Simulation summary

crystal; symmetry; method; result
rhombohedral Ir7Nd2; R-3m, no. 166; r2SCAN; "average Bader volume per Nd atom 17.5 Å³; average Bader volume per Ir atom 18.1 Å³"
orthorhombic Zn3AuAg; Pnma, no. 62; r2SCAN; "⟨q_Bader⟩(Ag) -0.08 e; ⟨q_Bader⟩(Au) -0.71 e; ⟨q_Bader⟩(Zn) 0.26 e"
orthorhombic AgNiSr2; Amm2, no. 38; r2SCAN; "ε2 at 0.5 eV excluding the intraband (Drude) term 24; ε2 at 0.75 eV excluding the intraband (Drude) term 28; ε2 at 1 eV excluding the intraband (Drude) term 19; ε2 at 1.25 eV excluding the intraband (Drude) term 19; ε2 at 1.5 eV excluding the intraband (Drude) term 17; ε2 at 2 eV excluding the intraband (Drude) term 13"
tetragonal ZnPt2TiLa; I-4m2, no. 119; r2SCAN; "Ti quadrupolar coupling constant CQ (absolute value) 5.47 MHz; highest zero-field quadrupole resonance frequency of the Ti nuclei 1.17 MHz; principal component of the electric field gradient at the zinc site 0.64 ×10²¹ V/m²; EFG asymmetry parameter η at the Zn site 0.00; Zn quadrupolar coupling constant CQ (absolute value) 1.88 MHz; highest zero-field quadrupole resonance frequency of the Zn nuclei 0.563 MHz"
Fe2(SeO3)3; P63/m; r2SCAN+U; mean Fe spin moment together with the spin it induces in its surroundings 5 μ_B
monoclinic La6P2NSe3; C2/m, no. 12; r2SCAN+rVV10; "nitrogen 2p occupation number per atom 4.0; mean energy of the filled nitrogen 2p states measured from the Fermi level -2.67 eV; selenium 4p occupation number per atom 4.5; mean energy of the filled selenium 4p states measured from the Fermi level -3.98 eV"
monoclinic AcSrK2O4; P2/m, no. 10; r2SCAN; net spin moment 0.12 μB/atom
tetragonal Al2Ir2Co2MnZr; P-4m2, no. 115; r2SCAN; "lightness in the CIE L*a*b* color space 76; a* (CIELAB colour) -2; CIELAB b* 2; CIE 1976 a,b chroma 3"